Simulation summary

WMoSe$_3$Te, 2D sheet by DFT (PBEsol) → mean distance to the closest neighbouring atom 2.549 Å, geometric thickness (center to center of the outermost atoms) 3.546 Å, cell parameter a 3.330 Å, unit-cell parameter b 5.748 Å, average distance from Se to its 3 nearest neighbors 2.525 Å
Pt$_3$Pd$_2$ (space group C2/m, No. 12) by DFT-LDA (remark: doubtful) → density of states within about 0.4 eV of the Fermi energy 1.519 states/eV per atom
Nb, (111) film, about 10 Å thick, with Au for the outermost Nb by DFT (PBEsol) → work function Φ 4.67 eV
NaSn$_2$ (space group C2/m, No. 12), lead replacing tin (site 2 of 5), 1 in 16 by r2SCAN meta-GGA (remark: doubtful: it includes the strain energy of another functional's geometry) → substitution energy 0.15 eV
Co$_2$TiSnO$_6$ (space group R3, No. 146) by DFT (PBE) → ω$_{max}$(Γ) of the simulation cell 610.0 cm-1, largest on-site spin moment 2.482 μB, mixing energy relative to CoTiO$_3$ and CoSnO$_3$ in the R$\bar{3}$ structure 27.48 meV atom⁻¹
InAl$_2$NP$_2$ (space group P3m1, No. 156) by HSEsol → computed electronic band gap 0.00 eV
InSc$_2$N$_3$ (space group Immm, No. 71) by PET-MAD-S 1.6+D3(BJ) (machine-learned potential) → cell volume per atom 11.6 A^3/atom
SiGe$_5$N$_8$ (space group Pm, No. 6), neutral missing germanium atom (site 4 of 5), 42-atom cell by HSE06 hybrid DFT (remark: doubtful) → computed max. energy gap near E$_F$ 1.560 eV
TiVO$_4$, 2D sheet by DFT (PBEsol) → work function Φ 6.29 eV
monoclinic HfO2 (space group P21/c), (001) surface, 5.3 Å film by SevenNet-l3i5 (machine-learned potential) → surface energy per unit area 1.10 J m⁻²
Li$_4$TaNb$_3$O$_{12}$ (space group R3, No. 146) by DFT-LDA (remark: doubtful) → conduction-band effective mass 1.21 m_e
Ga2AlAs3 (space group Imm2), (010) surface, 12.2 Å film by DFT (PBE) → electron affinity (EA) 4.11 eV